La$_{2}$Zn$_{4}$Ga$_{3}$Sn (#115), V$_\text{Zn}^{0}$ defect (site 3 of 3), periodic cell with 30 atoms
functional: PBEsol
DOS near E$_{F}$ (about ±0.4 eV): 0.322 states/eV per atom

Zr$_{3}$RhGa$_{5}$ (#189), (10$\bar{1}$0) surface plane, 22.9 Å thick film
functional: r2SCAN
avg. NN distance r$_{NN}$: 2.614 Å
separation of the film's two opposite outermost atomic planes: 21.61 Å
shortest interatomic distance: 2.523 Å

Y$_{2}$Pd$_{6}$PS$_{7}$ (#23), intermediate defect pair
functional: r2SCAN
remark: doubtful
pair interaction energy (negative = attractive): 0.102 eV

V5MoMn4 (P4/mmm), (101) surface, 11.3 Å film
functional: r2SCAN
surface energy γ: 3.56 J/m^2

Hf$_{3}$Pd$_{4}$Si$_{4}$ (#71), Ge$_\text{Si}$ defect (next to 6 Hf, 2 Pd and 1 Si), doped with 5% germanium
functional: HSE06
DOS near E$_{F}$ (about ±0.4 eV): 0.225 states/eV per atom

NiHfAs$_{2}$, (100) film, ~10 Å thick, indexed on the ordered crystal's axes
functional: r2SCAN
DOS near E$_{F}$ (about ±0.2 eV): 0.649 states/eV per atom

Ca3Lu4O9 (R3), neutral Lu vacancy (site 4 of 4), 32-atom cell, from the pure elements
functional: r2SCAN
formation enthalpy: 13.37 eV

Y$_{6}$SnP$_{2}$S$_{3}$ (#2), H$_\text{i}^{0}$ defect, periodic cell with 36 atoms
functional: HSE06
DOS near E$_{F}$ (about ±0.4 eV): 0.259 states/eV per atom

BaS$_{6}$ (#15)
functional: r2SCAN
atomic volume: 27.8 Å³/atom

Y4Au3Zn (P4/mmm), (110) surface, 10.1 Å film
functional: vdW-DF-cx
DOS near E$_{F}$ (about ±0.2 eV): 0.796 states/eV per atom

CaCu$_{4}$P$_{2}$ (#166), Pb$_\text{Cu}$ defect (6-fold site), 1 in every 16 substituted
functional: r2SCAN+rVV10
DOS near E$_{F}$ (about ±0.4 eV): 0.173 states/eV per atom

Mg$_{4}$Ag$_{3}$Ge (#166)
functional: SevenNet-l3i5 (machine-learned potential)
atomic volume: 18.8 Å³/atom